First-principles data

delta-Pd2Al3 (P-3m1) by r²SCAN => cell volume per atom 16 Å^3/atom
(331) Y₂Hf₂O₇ pyrochlore surface by r²SCAN => specific surface energy 1.3 J/m2